DFT results

## amorphous indium gallium zinc oxide with an atomic ratio of In:Ga:Zn = 2:2:1, O atom (bonded to 1 In, 2 Ga and 1 Zn; 3.34 Å from the defect) at interstitial H (charge -1; as a hydroxyl; nearest metals Ga at 2.4 Å, In at 2.4 Å, Zn at 2.5 Å, Zn at 2.7 Å and In at 3.1 Å)
LAK on r2SCAN geometries results
remark: such values missed their lab check; a learned potential made the glass; metals trap two of the electrons, and in HSE06 such forms are almost never as stable as charge +1; includes a lasting rearrangement of the glass
¹⁷O quadrupole coupling constant (C_Q): -2.51 MHz

## low-density a-InGaZnO4 model with ρ = 5.53 g·cm⁻³, O atom (bonded to 1 In, 1 Ga and 2 Zn; to 1 Ga and 2 Zn without the defect; 3.64 Å from the defect) at an O vacancy (charge 0; the missing O was bonded to 2 In and 2 Zn; nearest metals In at 1.6 Å, In at 1.9 Å, Zn at 2.4 Å, Zn at 3.1 Å and Ga at 3.6 Å)
LAK on r2SCAN geometries results
remark: such values missed their lab check; a learned potential made the glass; the sign means little, as η is near 1
¹⁷O quadrupole coupling constant (C_Q): -3.17 MHz

## a-In-Ga-O (cation ratio In:Ga = 1:1), O atom (bonded to 1 In and 2 Ga; 2.56 Å from the defect) at interstitial H (charge -1; as H on metal; nearest metals Ga at 1.6 Å, In at 1.8 Å, Ga at 3.3 Å, In at 3.3 Å and In at 3.5 Å)
LAK on r2SCAN geometries results
remark: such values missed their lab check; a learned potential made the glass; usually not the lowest form at this charge; includes a lasting rearrangement of the glass
¹⁷O quadrupole coupling constant (C_Q): 3.48 MHz

## a-In-Ga-O (cation ratio In:Ga = 1:5), O atom (bonded to 3 Ga; 2.90 Å from the defect) at interstitial H (charge -1; as H on metal; nearest metals Ga at 1.6 Å, Ga at 2.6 Å, Ga at 3.1 Å, Ga at 3.2 Å and Ga at 3.3 Å)
HSE06 on r2SCAN geometries results
remark: such values missed their lab check; a learned potential made the glass; usually not the lowest form at this charge
¹⁷O quadrupole coupling constant (C_Q): 4.74 MHz